We ran r²SCAN on Y3MgRhIr2Zn2 (space group Amm2) and found that its principal EFG component Vzz at the Mg site is -0.90 ×10²¹ V/m², its electric field gradient asymmetry η at the magnesium nucleus is 0.13, its abs(CQ) for Mg is 4.33 MHz, its frequency of the uppermost Mg NQR line is 1.29 MHz, its principal EFG component Vzz at the Rh site is 6.10 ×10²¹ V/m² and its electric field gradient asymmetry η at the rhodium nucleus is 0.32.